| crystal | symmetry | system | method | work function [eV] |
|---|---|---|---|---|
| tetragonal LaPdGa6 | P4/mmm, tetragonal | (100)-oriented surface, top layer LaPdGa2, then 4 Ga | r2SCAN | 3.84 |
| monoclinic La3Co2Zn2 | C2/m, monoclinic | (20-1)-oriented surface, top layer La, then LaZn | r2SCAN | 2.72 |
| monoclinic WAl4 | Cm, monoclinic | (001)-oriented surface, top layer W, then 2 Al | r2SCAN | 3.80 |
| L10 NiCu | - | (100)-oriented surface, top layer Cu, then Ni | r2SCAN | 4.73 |
| MoSi2-type Ti2Zn | I4/mmm | (001) surface, ending in Zn over Ti | r2SCAN | 3.86 |
| tetragonal Cu2FeSnS4 | P-42m, tetragonal | (111)-oriented surface, top layer Cu2FeSn, then S | r2SCAN | 4.31 |
| tetragonal MnFeCo2 | P4/mmm, tetragonal | (101)-oriented surface, top layer Fe, then Co | r2SCAN | 4.26 |
| Ni3Pt | Pmmm | (001) surface, ending in half a plane of Ni over Ni and Ni | r2SCAN | 4.42 |
| perovskite-type PrRh3B | - | (110)-oriented surface, top layer a half layer of Rh, then PrRhB | r2SCAN | 3.73 |
| rhombohedral MnCo2Al4 | R-3m, rhombohedral | (01-12)-oriented surface, top layer Mn, then Al | r2SCAN | 4.00 |
| rhombohedral Ba3Mn2IrO9 | R-3m, rhombohedral | (10-14)-oriented surface, top layer 2 O, then Ba | r2SCAN | 4.17 |
| tetragonal YScSb | P4/nmm, tetragonal | (101)-oriented surface, top layer Sc, then Sb | r2SCAN | 3.06 |